Calculated properties

At the PBEsol level, a free-standing 2D crystal of In3Sb3Se4S2Te3 (remark: doubtful: the cell and its end members may not have kept one structure) shows an enthalpy of mixing from the two-dimensional end members InSbSe2Te and InSbS2Te of the same structure type of 2.466 meV atom⁻¹.
According to PBEsol, a free-standing 2D crystal of In3Sb3SeS5Te3 (remark: doubtful: the cell and its end members may not have kept one structure) has an enthalpy of mixing from the two-dimensional end members InSbSe2Te and InSbS2Te of the same structure type of 4.045 meV atom⁻¹.